First-principles data

Mo3Al [#223], substitutional Li on the Al site
functional: PBEsol on r2SCAN geometries
remark: not checked against measurements
dissolution energy of Li with elemental bulk Li and Al as reference states: 2.03 eV

amorphous InGaZnO4 with a low mass density of 5.24 g cm⁻³, O atom (neighbours In at 2.11 Å (which has 6 O), In at 2.16 Å (5 O), In at 2.17 Å (6 O), In at 2.37 Å (6 O)), quenched sample no. 8, free of defects, convolved with a 1 eV broadening function, energies calibrated on the observed peak of ZnO
functional: r2SCAN with a full core hole
remark: such values missed their lab check; a learned potential made the glass
onset energy of the oxygen K-edge NEXAFS spectrum at the 0.25 Mb level: 531.54 eV
O K-edge XAS centroid (528–548 eV): 538.22 eV
X-ray absorption peak energy Ep (O K edge, 1st of 3 peaks): 533.5 eV
O K-edge absorption peak energy (2nd of 3 peaks): 539.4 eV
position of the 3rd of 3 oxygen K-edge X-ray absorption peaks: 545.9 eV

platinum dialuminide [#225], fluorite phase, (001)[110] shear deformation with the remaining strain components free to relax
functional: DFT (r2SCAN)
remark: this method missed its lab check; in r2SCAN an instability sets in before the peak
theoretical shear strength at the first true-stress peak: 17.1 GPa
τ_ideal/G: 0.340

Y substituting for Hf at the 180° domain wall on (010) in ferroelectric orthorhombic (Pca2_1) Hf0.5Zr0.5O2, tetragonal pattern preserved, polar layers aligned, layered cation order alternating along c, ε = -2% biaxial ⊥ polar axis, q = -1, site (0, 0, 0) in the non-polar parent cell, 53 Å² of wall per defect
functional: r2SCAN+rVV10
remark: not checked against measurements; uncorrected for its images' field, which can attract the wall
magnitude of the defect energy difference between the two domains: 0.012 eV